rev-vdW-DF2 gives hexagonal Se4TaY in P-6m2 an E_f of -0.90 eV per atom.
PBE gives trigonal AgCl2Rb in P-3m1 (remark: doubtful: it includes the strain energy of another functional's geometry) an E_f of -1.16 eV per atom.
r2SCAN predicts that orthorhombic GaIn2P3 in Imm2 (remark: doubtful: it includes the strain energy of another functional's geometry) has an E_f of -0.40 eV per atom.
LDA predicts that orthorhombic O6PbSnZr2 in Pmm2 has an E_f of -2.81 eV per atom.
LDA gives orthorhombic Cd3S3SeZn in Imm2 (remark: doubtful: it includes the strain energy of another functional's geometry) an E_f of -0.68 eV per atom.
PBE gives tetragonal HoMn4P2 in P4_2/mnm an E_f of -0.70 eV per atom.
SevenNet-l3i5 (machine-learned potential) predicts that HfNb3O8 in C2/m has an E_f of -2.64 eV per atom.
MACE-MPA-0 (machine-learned potential) gives CuCdGaO3 in P3m1 an E_f of -1.11 eV per atom.
rev-vdW-DF2 gives hexagonal Al2NP in P-6m2 an E_f of 0.06 eV per atom.
WC gives tetragonal Mn6N2PtRu in P4/mmm (remark: doubtful: it includes the strain energy of another functional's geometry) an E_f of -0.30 eV per atom.
PBE gives orthorhombic CsNa2S3 in Amm2 an E_f of -0.80 eV per atom.
PBE+D3(BJ) gives monoclinic MoS4Sn in Cm an E_f of -0.47 eV per atom.